Computed values

Within PBEsol ΔSCF on r²SCAN+rVV10 geometries, a Cl atom (bonded to Si, and to Ru of the surface; one of 2 alike) of intact adsorbed SiHCl3 on bare RuAl(110) surface (at a coverage of 1.00/nm²) (remark: not checked against measurements; at best metastable, as a reacted form is lower) is found to have a core-level Cl 2p3/2 binding-energy shift (relative to Cl bonded to Si in gaseous SiHCl3, after adding the adsorbate-free surface's work function) of -1.24 eV.

a neutral P atom interacting with a neutral Pd atom in vacuum (lowest electronic state found, interaction energy divided by the bare nuclear Coulomb repulsion) was studied in scalar-relativistic r²SCAN (remark: not checked against measurements), where its screening function (2 Å apart) equals -0.000511.

Within r2SCAN, an O atom (bonded to 1 In and 4 Zn; 3.61 Å from the defect) at an O vacancy (charge 0; the missing O was bonded to 1 In and 3 Zn; nearest metals Zn at 1.8 Å, Zn at 1.8 Å, Zn at 1.8 Å, In at 2.2 Å and Zn at 3.1 Å) in indium zinc oxide (amorphous, 1 In per 3 Zn) (remark: such values missed their lab check; a learned potential made the glass; includes a lasting rearrangement of the glass) is found to have a quadrupole coupling C_Q of ¹⁷O of 2.38 MHz and a field-gradient asymmetry η of 0.56.

Within r2SCAN, Mn impurity at the Σ7 (321)[1̄11] symmetric tilt grain boundary of face-centered cubic Cu (Cu substitutional site, 0.5 Å off the boundary plane, 1 solute/0.96 nm²) (remark: this method missed its lab check) is found to have a segregation energy from a substitutional site in bulk Cu (negative if bound) of -0.16 eV.

Si0.5Ge0.5(100)-(2×1), with one H on each dimer atom, after adsorbing 6.5 O per nm² (1.23 nm² cell) was studied in r²SCAN+rVV10 (remark: a rebuilt layer, which a real surface needn't reach; one random arrangement of the alloy), where its number of broken back bonds in the cell equals 8.

Boron at an interstitial site (Bᵢ) in α-quartz SiO₂ (charge -1, C1 symmetry, atom: the defect's B, with 1 O and 2 Si as neighbours) was studied in r2SCAN, where its single-atom (Einstein) wavenumber (stiffest axis, with all other atoms held) equals 1143 cm-1, its single-atom (Einstein) wavenumber (middle axis, with all other atoms held) equals 836 cm-1 and its single-atom (Einstein) wavenumber (softest axis, with all other atoms held) equals 477 cm-1.

Within r²SCAN+rVV10, a C atom (in C3H7O; bonded to H, O and 2 C) of reacted acetone (turned into C3H7O (with H from the slab, on Si)) on (2×1)-reconstructed Si(100) surface with one Si–OH and one Si–H per dimer, all Si–OH on the same side of the row (at a coverage of 0.85/nm²) (remark: other products may be lower) is found to have a bond length C-H of 1.10 Å, a bond length C-O of 1.44 Å, a shortest bond length C-C of 1.51 Å, a longest bond length C-C of 1.52 Å and a height above the adsorbate-free surface's top heavy atom of 0.6 Å.

Within r²SCAN+rVV10, a 3-atom Mo cluster on monolayer 1T-SnS2 (lowest form found, unreacted with the surface) (remark: this method missed its lab check; a much lower form may have been missed; rests on an intact structure that is metastable against reacting with the surface; the flat form isn't level) is found to have a binding energy per atom against isolated adatoms (positive if bound) of -0.30 eV, an energy to detach one atom as an isolated adatom of 0.17 eV, an energy per atom relative to the bulk metal of 2.52 eV and a binding energy per atom against free atoms (positive if bound) of 3.47 eV.

Within LAK on r²SCAN geometries, an O atom (bonded to 1 In, 1 Ga and 2 Zn; 2.98 Å from the defect) at an O vacancy holding one H (charge +1; as H on metal; the missing O was bonded to 1 In, 1 Ga and 1 Zn; nearest metals Zn at 1.9 Å, In at 2.2 Å, Zn at 2.7 Å, Ga at 2.9 Å and In at 3.2 Å) in amorphous InGaZnO4 of low density (5.24 g/cm³) (remark: such values missed their lab check; a learned potential made the glass) is found to have a quadrupole coupling C_Q of ¹⁷O of -1.52 MHz.

the gas-phase dissociative ionization e⁻ + Al(MeCp)Me2 → Al(MeCp)Me + CH3⁺ + 2 e⁻ was studied in r²SCAN-D4//ωB97X-D3(BJ) (remark: not checked against measurements), where its thermochemical threshold energy at 0 K equals 13.17 eV.

Within r²SCAN-D4//ωB97X-D3(BJ), the gas-phase dissociative ionization e⁻ + WEtCl5 → WEtCl4⁺ + Cl + 2 e⁻ (remark: not checked against measurements) is found to have a thermochemical threshold energy at 0 K of 10.01 eV.

Within LDA + Kubo-Greenwood on PBEsol geometries, a random distribution of yttrium vacancies in Al₂Y (Fd3̄m, No. 227) (18% of Y sites, equivalent to 5.9 per 100 total lattice sites, no thermal vibrations, isotropic average) (remark: not checked against measurements) is found to have a residual resistivity of 106 μΩ cm and a residual resistivity per defect concentration of 18 μΩ cm per % of sites.

Within rev-vdW-DF2, CH3N adsorbed on Si-terminated NiSi2(111) is found to have a net Bader charge on the adsorbate of -1.26 e, a work function change on adsorption (one adsorbate per 1.15 nm²) of -0.32 eV and a highest harmonic wavenumber of the adsorbate of 2989 cm-1.

Within r2SCAN, hydrogen at an interstitial site (Hᵢ) in Si₂N₂O (Cmc2₁, No. 36) (total spin moment of 0 μB in the +1 charge state and 1 μB in the 0 charge state) (remark: a lower electronic state was found; one charge is never the lowest (negative U); one vibration describes it poorly; such barriers missed their lab check, and real ones can be far lower) is found to have a classical capture barrier from the configuration-coordinate curves (hole capture at charge 0) of 0.15 eV.

NH₃ on hydroxylated rutile SnO₂(110) (4.7 terminal OH, 4.7 bridging OH per nm²) (intact molecule, surface coverage 0.78 nm^-2) was studied in r²SCAN+rVV10 (remark: not checked against measurements; depends on the slab's thickness; at best metastable, as a reacted form is lower in r2SCAN+rVV10), where its adsorption energy (negative if bound) equals -0.59 eV.

Within LDA, RP-phase Sr₂TiO₄ with 1 Hf_Ti per 4 f.u. (stress-free, space group P4/m, the ideal Ruddlesden-Popper cell's axes a ≤ b, single domain at 0 K and fixed strain) (remark: the same calculation in r2SCAN+rVV10 missed its lab check) is found to have a mean static permittivity of 58.5, a static permittivity along a of 78.7, a static permittivity along b of 78.7 and a static permittivity along c of 18.0.

Within PBEsol, pseudomorphic zinc on palladium (111) (remark: the same calculation in r2SCAN+rVV10 missed its lab check on wetting) is found to have an energy per atom to add monolayer 1 from the unstrained bulk metal (negative if it wets) of -0.77 eV, an energy per atom to add monolayer 2 from the unstrained bulk metal of -0.09 eV, an energy per atom to add monolayer 3 from the unstrained bulk metal of -0.02 eV, a change in surface energy from the first monolayer, against the bulk metal of -1.89 J/m², a binding energy per atom of the first monolayer against free atoms (positive if bound) of 2.35 eV and an energy per atom to bury the first monolayer under the substrate's top layer of -0.43 eV.

The initial uptake of RuO4 after the inhibitor 1,3-dimethylimidazol-2-ylidene (100 Pa; a layer with a one-molecule gap in each cell wherever it stays, which leaves SiO2 with none) on uncovered TiN(100) compared with amorphous SiO₂ having an OH density of 4.1 nm⁻² (precursor pressure of 10 Pa) was studied in transition-state theory on rev-vdW-DF2//r²SCAN+rVV10 (no better than guessing on published processes) (remark: this method missed its lab check on sticking probabilities; first steps on ideal surfaces, not a film's selectivity; one patch of a glass that a learned potential made; the limits are for a further step that takes 1 s or no time; the slab has a lower form; this approach missed its lab check on selectivity; uptake on SiO2 may be too high; uptake on TiN(100) may be too high), where its lower limit of log10 of the uptake rate on TiN(100) over that on SiO2 (150 °C) equals 12.2, its lower limit of log10 of the uptake rate on TiN(100) over that on SiO2 (250 °C) equals 10.7, its lower limit of log10 of the uptake rate on TiN(100) over that on SiO2 (350 °C) equals 9.6, its upper limit of log10 of the uptake rate on TiN(100) over that on SiO2 (150 °C) equals 24.7, its upper limit of log10 of the uptake rate on TiN(100) over that on SiO2 (250 °C) equals 23.1 and its upper limit of log10 of the uptake rate on TiN(100) over that on SiO2 (350 °C) equals 21.9.

Within optB86b-vdW on r²SCAN geometries, nickel substituting for hafnium (NiHf) in HfN (Fm3̄m, No. 225) (remark: not checked against measurements) is found to have a solution energy (against bulk Ni and bulk Hf) of 3.17 eV.

Within LDA, a rutile TiO₂ supercell (8 formula units) containing 1 oxygen vacancy and 2 Al substituting for Ti ((001) epilayer, +2% biaxial strain, most stable atomic arrangement identified, sp. gr. Cm, ideal rutile crystal axes chosen so that a ≤ b) (remark: the same calculation in PBEsol on the r2SCAN+rVV10 structure missed its lab check) is found to have an optical permittivity along a of 5.45, an optical permittivity along b of 5.45 and an optical permittivity along c of 6.50.

Within HSE06 ΔSCF on r²SCAN geometries, a Ga atom (neighbours O at 1.81, 1.87, 1.93 and 1.98 Å; H at 1.83 Å; nearest metal In at 3.01 Å; 1.83 Å from the defect) at an O vacancy holding one H (charge +1; as H on metal; the missing O was bonded to 1 In, 1 Ga and 2 Zn; nearest metals Ga at 1.8 Å, Zn at 2.0 Å, In at 2.1 Å, Zn at 2.7 Å and Zn at 3.0 Å) in non-crystalline In–Ga–Zn oxide with [In]:[Ga]:[Zn] = 5:1:6 (remark: not checked against measurements; a learned potential made the glass; without the cell's charged background, about 0.2 eV higher per unit of positive charge) is found to have a core-level Ga 2p binding-energy shift (relative to its element's mean in the defect-free film) of 0.23 eV.

Within RPBE, the Σ51 (1 1 10)[1-10] symmetric tilt grain boundary in bcc Mo (remark: the same calculation in r2SCAN missed its lab check) is found to have a grain boundary energy of 1.624 J/m².

An O atom (bonded to N) of intact adsorbed N2O on amorphous HfO₂ with 6.7 OH groups/nm² (at a coverage of 0.84/nm²) was studied in r²SCAN on r²SCAN+rVV10 geometries (remark: one small patch, and a learned potential made the glass), where its Bader charge of O (ground state) equals -0.34 e.

CH3CH(CH)NCH adsorbed on Al/Co-terminated CoAl(110) was studied in rev-vdW-DF2 (remark: this method missed its lab check), where its formation energy (against CH4(g), NH3(g) and H2(g)) equals 3.67 eV.

The reaction Si-Si + H2 → Si-H + H-Si of one molecule with one Si-Si bond in hydrogenated a-Si containing 10 atomic percent hydrogen (represented by H₁₂Si₁₀₈) (one Si–Si bond (2.34 Å) chosen for a low-lying TS, with 4 Si around the attacked atom and 4 Si around the leaving atom, whose other bonds lie at 93°, 104° and 139° to it) was studied in PBE0-D3(BJ) on r²SCAN+rVV10 geometries (remark: barely checked against measurements; a learned potential made the glass; other bonds change too; probably about 0.2 eV too low, to judge by coupled cluster on molecules; the highest of 3 saddles), where its activation barrier (from the molecule's lowest state beside the bond) equals 0.79 eV.

Within harmonic transition-state theory on rev-vdW-DF2, the dissociation step *CCCCC → *CCC + *C2 on the (111) facet of Ir (remark: this method missed its lab check on barriers) is found to have a log10 of the forward rate constant in s⁻¹ (200 °C) of -4.6, a log10 of the forward rate constant in s⁻¹ (300 °C) of -1.6, a log10 of the forward rate constant in s⁻¹ (400 °C) of 0.5 and a log10 of the backward rate constant in s⁻¹ (300 °C, per site at unit coverages) of 1.7.

Tungsten substituting for hafnium (WHf) in ordered Hf₀.₅Zr₀.₅O₂ (Pc, No. 7) (total spin moment of 1 μB in the -5 charge state and 0 μB in the -6 charge state) was studied in DD-r²SCAN (remark: one charge is never the lowest (negative U); the same atoms are lower as another defect; an unsure charge correction; the host itself traps this carrier about as well), where its transition level above valence band (-5/-6) equals 5.99 eV and its transition level below conduction band (-5/-6) equals 0.34 eV.

gaseous Hf(OMe)⁺ (cation of: methoxohafnium) was studied in ωB97M-V//ωB97X-D3(BJ), where its ground-state spin multiplicity equals 1.

Within optB88-vdW//rev-vdW-DF2, the reaction of adsorbed SiCl with adsorbed H to give adsorbed HCl and adsorbed Si on the Si-terminated (111) surface of CoSi₂ (remark: not checked against measurements) is found to have a reaction energy (each species adsorbed separately) of 1.26 eV.

Hydrogen at an interstitial site (Hᵢ) in rutile TiO₂ (charge +1, atom: Ti with 6 O at 1.86 to 2.11 Å and 1 H at 2.37 Å, 2.4 Å from the defect) was studied in PBEsol ΔSCF on r²SCAN geometries (remark: such values missed their lab check, which had only other elements), where its core-level Ti 2p binding-energy shift (relative to the perfect crystal) equals -0.13 eV.

Within PBEsol, the surface step with line direction [011] on the (100) plane of Al (Fm3̄m, No. 225) (unreconstructed monatomic step, vicinal (7 1̄ 1) surface, terrace width 9.9 Å, averaged over Al atoms with coordination number 8 (cutoff 3.41 Å)) is found to have an outward displacement from the bulk site (normal to the vicinal surface) of -0.01 Å and a mean change in its bond lengths from the bulk of -0.1 %.

Within r²SCAN+rVV10, w-GaN:Y with Y at 41.7% of cation sites (no applied stress, one SQS realization with cell contents Ga₂₈Y₂₀N₄₈, uniformly poled (one domain)) (remark: not checked against measurements) is found to have an elastic constant C11 of 213 GPa, an elastic constant C12 of 122 GPa, an elastic constant C13 of 118 GPa, an elastic constant C33 of 185 GPa and an elastic constant C44 of 57 GPa.